Crystal	Case	Theory	Remark	¹¹⁵In quadrupolar coupling constant C_Q [MHz]
amorphous InGaZnO_x (In/Ga/Zn molar ratio 10/1/1)	In atom (bonded to 5 O; 2.97 Å from the defect) at an O vacancy holding one H (charge -1; as H on metal; the missing O was bonded to 2 In and 1 Ga; nearest metals Ga at 2.0 Å, In at 2.7 Å, In at 3.0 Å, In at 3.1 Å and In at 3.4 Å)	LAK on r²SCAN geometries	such values missed their lab check, which had only other elements; a learned potential made the glass; it may ionize in a larger cell; metals trap two of the electrons, and in HSE06 such forms are almost never as stable as charge +1; includes a lasting rearrangement of the glass	137